[DFT-r2SCAN] MgAg2VF7 in Imma: magnetic moment = 0.00 μB per atom
[DFT-r2SCAN] CoMgBO4 in Ccc2, #37: magnetic moment = 0.00 μB per atom
[PBEsol+U] Sb2FeGaO6 in R3, #146, -4.5% biaxial strain in the (0001) plane: magnetic moment = 0.50 μB per atom
[DFT-PBEsol] AlNiCoRe in P4mm, #99, on the lattice of FeCoNiAl: magnetic moment = 0.10 μB per atom
[DFT-r2SCAN] ReCoPb2O6 in I4/m, #87 (remark: doubtful): magnetic moment = 0.20 μB per atom
[DFT-PBE] AlAgCo in P3m1, #156: magnetic moment = 0.37 μB per atom
[DFT-PBEsol] HgMnRbCsF6 in I-4m2, #119: magnetic moment = 0.30 μB per atom
[DFT-PBE] Ni4Sc5Si2P4 in Immm, #71: magnetic moment = 0.04 μB per atom